{"compound": "Co2Fe2PdPtNi2", "space_group": "P2/m", "method": "DFT-PBEsol", "cell length a [Å]": 4.441, "lattice constant b [Å]": 2.580, "length of lattice vector c [Å]": 4.458, "density ρ [g/cm³]": 11.26, "average nearest-neighbor distance ⟨d_NN⟩ [Å]": 2.534, "mean interatomic distance between palladium and its 12 nearest neighbouring atoms [Å]": 2.567}
{"compound": "NiIr3", "space_group": "P4/mmm, tetragonal", "method": "DFT-r2SCAN", "cell length a [Å]": 2.704, "length of lattice vector c [Å]": 7.283}
{"compound": "Sn3O4", "space_group": "P21/c, monoclinic", "system": "As on the O site (AsO) (site 1 of 2), 1/16 substitution", "method": "r2SCAN+D3(BJ)", "cell length a [Å]": 7.945, "lattice constant b [Å]": 5.010, "length of lattice vector c [Å]": 5.892, "average of the 3 shortest interatomic distances from the doping site [Å]": 2.589, "relative change in volume per atom [%]": 3.157}
{"compound": "Pt3Si", "space_group": "C2/m, monoclinic", "system": "Al on the Si site (AlSi), 1/8 substitution", "method": "DFT-r2SCAN", "cell length a [Å]": 7.728, "lattice constant b [Å]": 7.835, "length of lattice vector c [Å]": 5.407, "average of the 6 shortest interatomic distances from the doping site [Å]": 2.509, "relative change in volume per atom [%]": -0.096}
{"compound": "quaternary Heusler GaCoFeCr", "space_group": "F-43m, cubic", "system": "Mo on the Cr site (MoCr), 1/8 substitution", "method": "DFT-r2SCAN", "remark": "doubtful", "cell length a [Å]": 5.796, "average of the 8 shortest interatomic distances from the doping site [Å]": 2.517, "relative change in volume per atom [%]": 1.208}
{"compound": "Ga2Sr2Ge", "space_group": "C2/m, monoclinic", "method": "DFT-r2SCAN", "cell length a [Å]": 12.09, "lattice constant b [Å]": 4.240, "length of lattice vector c [Å]": 11.48}
{"compound": "HfTiAsP", "space_group": "P-3m1", "system": "Pb substituting for As, 1 in 8", "method": "DFT-r2SCAN", "cell length a [Å]": 3.657, "length of lattice vector c [Å]": 12.29, "average of the 6 shortest interatomic distances from the doping site [Å]": 2.837, "relative change in volume per atom [%]": 1.642}
{"compound": "Pd2PtHfTe8", "space_group": "P3m1, trigonal", "method": "DFT-r2SCAN", "cell length a [Å]": 4.036, "length of lattice vector c [Å]": 23.67}